DFT results

Crystal  Space group  Case  Method  Remark  Result
V6MoSe14  P63/m  (0001) surface  r2SCAN+D4  -  ionization potential (IP) 5.68 eV
SrIrZn intermetallic  Cmcm, #63  (010) surface plane  r2SCAN meta-GGA  -  vacuum work function 2.35 eV
cesium scandium thorium telluride CsSc2ThTe2  Amm2, #38  -  r2SCAN meta-GGA  -  density ρ 6.24 g cm⁻³; signed distance to the hull of all other phases (positive above) 94 meV atom⁻¹; cohesive energy E_c 4.12 eV per atom; total DOS at the Fermi energy 0.77 per eV per atom
calcium tin oxide Ca6SnO8  Fm-3m, #225  (111) surface plane  r2SCAN meta-GGA  -  E_surf 1.64 J m-2
Cr3B2  P4/mbm  -  r2SCAN meta-GGA  -  largest atomic magnetic moment 1.11 μ_B; net magnetization 0.09 T; absolute value of the spin polarization at E_F 5 %; FM stabilisation energy against the most favourable competing order -11 meV per magnetic atom
Y2Sn3Te6  C2/m  -  r2SCAN+rVV10  -  enthalpy of formation -0.87 eV per atom
Ni3Pt2Ga10 intermetallic  I4/mmm, #139  -  r2SCAN meta-GGA  -  enthalpy of formation -0.45 eV per atom
ZnBeO2  P41212  interstitial Au  a hydrogen-like model (on r2SCAN's band mass)  a hydrogen-like estimate  donor level below the CBM 0.08 eV
LiSr2AlAs2Se  P2/m, #10  -  r2SCAN meta-GGA  -  enthalpy of formation -1.43 eV per atom
cesium platinum germanide CsPt2Ge  P6_3/mmc, #194  -  r2SCAN meta-GGA  -  density ρ 9.07 g cm⁻³; signed distance to the hull of all other phases (positive above) 79 meV atom⁻¹; cohesive energy E_c 4.32 eV per atom; total DOS at the Fermi energy 0.47 per eV per atom
K2Hf3Pd9As3P4  P-6, #174  -  r2SCAN+rVV10  -  density ρ 8.98 g cm⁻³; signed distance to the hull of all other phases (positive above) 27 meV atom⁻¹; cohesive energy E_c 4.82 eV per atom; total DOS at the Fermi energy 0.41 per eV per atom
barium scandium selenide BaSc2Se4  Cmcm, #63  -  DFT (PBEsol)  -  enthalpy of formation -1.83 eV per atom
Ba2MgB6O12  R-3, #148  -  r2SCAN meta-GGA  -  bulk modulus B_0 68 GPa
niobium oxide Nb6O  Fddd, #70  -  DFT (PBEsol)  -  atomic volume 16.0 Å3/atom
Tl2In2SiS6  I4/mcm, #140  (100) surface plane  r2SCAN+rVV10  -  ionization potential (IP) 5.98 eV
AgCdSCl  P-4m2, #115  -  HSE06+D3  -  enthalpy of formation -0.59 eV per atom
samarium scandium sulfide SmScS3  Pnma, #62  (101) surface plane  r2SCAN meta-GGA  -  E_surf 0.78 J m-2
GeWO4  P21/c  -  r2SCAN meta-GGA  -  signed distance to the hull of all other phases (positive above) 72 meV atom⁻¹
SbO2F  C2/c, #15  -  r2SCAN+rVV10  -  shear elastic modulus 73 GPa; Young's modulus E 166 GPa
calcium tin iodide CaSnI4  P2/m, #10  -  r2SCAN meta-GGA  -  shear elastic modulus 5 GPa; Young's modulus E 13 GPa
ScZr3C3Br2  P2/m  -  r2SCAN meta-GGA  -  shear elastic modulus 34 GPa; Young's modulus E 85 GPa
WPO5F  P2_1/c, #14  -  HSE06+D3  -  enthalpy of formation -2.22 eV per atom
In2AlAs3  C2221  -  r2SCAN meta-GGA  -  electronic part of the relative permittivity at the r²SCAN level 10.51
KIn3Cr2V2Cl12  C2  (111) surface  r2SCAN meta-GGA  may be polar  E_surf 0.31 J m-2